crystal  space group  system  theory  result
TaCo3Ga2  P-3m1  -  r²SCAN  plasma frequency anisotropy ω_p,mid/ω_p,max along the principal axes 0.87; solar absorptance α_s (flat surface) 49 %; visible light transmission (VLT) at 10 nm film thickness 21 %; plasmonic figure of merit −ε′/ε″ at 633 nm 0.00; R(633 nm) 50 %; reflectivity difference ΔR between polarisations at λ = 633 nm 2 points
orthorhombic silicon monosulfide (SiS)  Pnma  treated as non-magnetic  r2SCAN+D4  theoretical bandgap energy 0.0 eV